Computed values

At the r2SCAN level, Pb2MgO5 (Cmcm) shows a formation energy of -1.43 eV/atom.
At the r2SCAN+rVV10 level, a (0001)-oriented surface of P4O9 (tetraphosphorus nonaoxide) (R-3c) shows a surface energy of 0.28 J/m2.
According to r2SCAN, Sc5O (C2/c) (remark: the magnetic order is undecided) has a net magnetic moment of 0.13 μB/atom.
At the r2SCAN+D4 level, Y4N3 (R-3m) shows a calculated band gap of 0.00 eV.
According to r2SCAN+rVV10, ZnP (Pbca) has an elongation of the equilibrium shape of 1.068, a flatness of the equilibrium shape of 1.09, a share of the equilibrium shape on its main form of face of 63 %, a mean surface energy of the equilibrium shape of 0.87 J/m², a formation energy of a 5 nm particle of -0.130 eV per atom and a sphericity of the equilibrium shape of 0.93.
At the r2SCAN level, TiCu2P(112) surface (I4_1/amd) shows a work function of 4.29 eV.
At the r2SCAN+U level, spinel CdCr2Se4 (Fd-3m) shows a formation energy of -0.74 eV/atom.
At the r2SCAN level, CaCo3Si2 (Imma) shows a formation energy of -0.40 eV/atom.
At the G0W0 from r2SCAN level, ordered MgTe0.25Se0.5S0.25 (P-4m2) shows a calculated band gap by G0W0 of 3.73 eV.
At the PBE0 level, Lu17Al6WO36 (P1) (remark: the magnetic order is undecided) shows a net magnetic moment of 0.05 μB/atom.
At the r2SCAN level, U3Ge (Pm-3m) shows a density of 16.56 g/cm³, an energy above competing phases of 62 meV/atom, a cohesive energy of 5.24 eV/atom and a states at Fermi level of 1.58 per eV per atom.
At the r2SCAN level, Y8Pd7AgBi8(100) surface (F-43m) shows a surface energy of 0.97 J/m2.